With r2SCAN+rVV10, we obtain for Zn11SiTe8Se4 (P1) a cell volume per atom of 26.3 Å3/atom.

With DFT (r2SCAN), we obtain for Y12RbGe10Te2 (Cmmm) a cell volume per atom of 24.8 Å3/atom.

With DFT (r2SCAN), we obtain for Al8Zn5 (I4/m) a cell volume per atom of 15.5 Å3/atom.

Calculations on Mn5MoO13 (P-3) with r2SCAN+U+rVV10 yield a cell volume per atom of 12.4 Å3/atom.